First-principles data

With r²SCAN+rVV10 with HSE06 band edges, we obtain for a HfO$_2$(010) (Pbca)/monoclinic LuNbO$_4$(010) junction a hole barrier from HfO$_2$ into LuNbO$_4$ of 0.36 eV and an electron barrier from LuNbO$_4$ into HfO$_2$ of 1.17 eV.

Calculations on a monoclinic ZnAs$_2$(100)/tetragonal LaSF(101) junction with r²SCAN+rVV10 with HSE06 band edges yield a hole barrier from ZnAs$_2$ into LaSF of 2.19 eV and an electron barrier from LaSF into ZnAs$_2$ of 0.71 eV.